[DFT-HSE06] CaCu4P2 (space group R-3m): calculated band gap = 0.00 eV